| compound | symmetry | theory | field gradient Vzz (Ca) [×10²¹ V/m²] | field gradient's asymmetry (Ca) | quadrupole coupling size (Ca) [MHz] | highest NQR line (Ca) [MHz] | field gradient Vzz (Ni) [×10²¹ V/m²] | field gradient's asymmetry (Ni) |
|---|---|---|---|---|---|---|---|---|
| In4NiCa | Pmma, #51 | DFT-r2SCAN | 1.71 | 0.85 | 1.69 | 0.334 | -1.28 | 0.87 |